Simulation summary

With rev-vdW-DF2, we obtain for orthorhombic ordered Hf0.5Zr0.5O2 (Pmn2_1, no. 31) (+1.5% uniaxial strain along [100]) a theoretical band gap of 3.3 eV.

With DFT-HSE06, we obtain for LaPtGe3 (I4mm) (remark: without LO-TO splitting) a top optical phonon of 243 cm⁻¹.

Calculations on rhombohedral sodium yttrium oxide (R3m, no. 160) with DFT-HSE06 yield a theoretical smallest direct gap of 5.631 eV.

Calculations on SrN (C2/m) with DFT-PBEsol yield an energy of formation of -0.6 eV per atom.

Calculations on tetragonal ordered BaS0.25Se0.75 (P4/mmm, no. 123) with HSEsol yield a theoretical smallest direct gap of 2.746 eV.

Calculations on rhombohedral In4GaP2As3 (R3m, no. 160) with HISS yield a theoretical smallest direct gap of 0.957 eV.

With DSH, we obtain for monoclinic CdMgZnTe3 (Cm, no. 8) a theoretical band gap of 2.8 eV.

Calculations on tetragonal BaZnGa2Mg (I-4m2, no. 119) with DFT-r2SCAN yield a resistivity at 300 K of 21 μΩ cm.

With PET-OMAD-S (machine-learned potential), we obtain for orthorhombic ordered Sn0.25Ge0.125Si0.625 (Cmm2, no. 35) a volume of 24 Å³ per atom.

With MACE-MPA-0+D3(BJ) (machine-learned potential), we obtain for rhombohedral Sn3SSe5 (R3, no. 146) (+2.4% shear strain between [1-100] and [11-20]) a lowest optical phonon at the zone centre (negative if imaginary) of 59.65 cm⁻¹.

Calculations on monoclinic Au2HgSiS3Se (Cm, no. 8) with r2SCAN+D3(BJ)-ATM (remark: doubtful: it relaxed to a cell whose proportions differ from the given one's by over 8%) yield a mean electron mass of 0.34 electron masses.

With BEEF-vdW, we obtain for MgHgSe2 (I-42d) an energy of formation of -0.7 eV per atom.